DFT results

When an O atom (bonded to 2 In and 1 Ga; to 3 In and 1 Ga without the defect; 3.08 Å from the defect) at an O vacancy (charge +2; the missing O was bonded to 3 In and 1 Zn; nearest metals In at 2.1 Å, Zn at 2.2 Å, In at 2.4 Å, In at 2.9 Å and Ga at 3.0 Å) in InGaZnO₄ in the amorphous state is calculated with r²SCAN (remark: not checked against measurements; a learned potential made the glass; without the cell's charged background, about 0.2 eV higher per unit of positive charge; with the core hole its sign may differ), the initial-state O 1s core-level binding energy shift relative to the O average in the defect-free film is -0.03 eV and the initial-state O 1s core-level shift (CLS) from the same atom's binding energy in the pristine structure is -0.14 eV.